rhombohedral ordered MgS$_{0.5}$Se$_{0.5}$ [No. 166], +1% biaxial strain in the (0001) plane by optB88-vdW -> energy difference ΔE with respect to the unstrained lattice 1.304 meV/atom, half-trace of the in-plane stress tensor (compression negative) 1.418 GPa
RbO2Cl [Cmcm], -0.5% biaxial strain in the (001) plane by r²SCAN+D4 -> energy difference ΔE with respect to the unstrained lattice 0.141 meV/atom, half-trace of the in-plane stress tensor (compression negative) -0.228 GPa
body-centered cubic Ba, +1.5% biaxial strain in the (001) plane by PET-OMat-S (machine-learned potential) -> energy difference ΔE with respect to the unstrained lattice 0.693 meV/atom, half-trace of the in-plane stress tensor (compression negative) 0.127 GPa
monoclinic Ga$_3$AlPSb$_3$ [No. 8], -1% biaxial strain in the (010) plane by r²SCAN+D4 -> energy difference ΔE with respect to the unstrained lattice 2.238 meV/atom, half-trace of the in-plane stress tensor (compression negative) -1.378 GPa
tetragonal LuScAs$_2$O$_8$ [No. 119], +3% shear strain between [001] and [100] by GGA-PBEsol -> energy difference ΔE with respect to the unstrained lattice 2.534 meV/atom, τ 2.245 GPa
CsTiO6I [P312], -3% biaxial strain in the (0001) plane by r²SCAN -> energy difference ΔE with respect to the unstrained lattice 21.77 meV/atom, half-trace of the in-plane stress tensor (compression negative) -6.816 GPa
tetragonal BaWSe$_4$ [No. 141], +1% biaxial strain in the (001) plane by GGA-PBEsol -> energy difference ΔE with respect to the unstrained lattice 0.903 meV/atom, half-trace of the in-plane stress tensor (compression negative) 0.398 GPa
tetragonal Co$_2$PtNi [No. 139], -1% biaxial strain in the (100) plane by EAM (force field) -> energy difference ΔE with respect to the unstrained lattice 1.167 meV/atom, half-trace of the in-plane stress tensor (compression negative) -1.639 GPa
SnGeSeTe [R3m], -1.5% biaxial strain in the (0001) plane by r²SCAN -> energy difference ΔE with respect to the unstrained lattice 3.062 meV/atom, half-trace of the in-plane stress tensor (compression negative) -1.145 GPa
rhombohedral Ba$_2$Rh$_2$Zn [No. 166], -0.8% biaxial strain in the (0001) plane by GGA-PBEsol (remark: doubtful: two programs disagree under PBEsol) -> energy difference ΔE with respect to the unstrained lattice -1.906 meV/atom
ZrRuTe [F-43m], +2.4% uniaxial strain along [111] by revTPSS -> energy difference ΔE with respect to the unstrained lattice 5.851 meV/atom, tension-positive uniaxial stress 3.816 GPa
SnGe4Se4Te [R3m], +0.75% biaxial strain in the (0001) plane by GGA-PBEsol -> energy difference ΔE with respect to the unstrained lattice 0.796 meV/atom, half-trace of the in-plane stress tensor (compression negative) 0.719 GPa
monoclinic Cs$_2$Al$_2$P$_2$S [No. 12], -1% biaxial strain in the (001) plane by PET-OMat-S (machine-learned potential) -> energy difference ΔE with respect to the unstrained lattice 1.328 meV/atom, half-trace of the in-plane stress tensor (compression negative) -0.723 GPa
hexagonal GaTe [No. 194], +2.4% uniaxial strain along [1-100] by r²SCAN+D3(BJ) -> energy difference ΔE with respect to the unstrained lattice 3.929 meV/atom, tension-positive uniaxial stress 1.710 GPa
2H-WTe2 [P63/mmc], +0.8% biaxial strain in the (0001) plane by LDA -> energy difference ΔE with respect to the unstrained lattice 1.711 meV/atom, half-trace of the in-plane stress tensor (compression negative) 1.410 GPa
WC-type RuB, +2.4% biaxial strain in the (11-20) plane by PET-OMAD-S (machine-learned potential) -> energy difference ΔE with respect to the unstrained lattice 21.41 meV/atom, half-trace of the in-plane stress tensor (compression negative) 14.23 GPa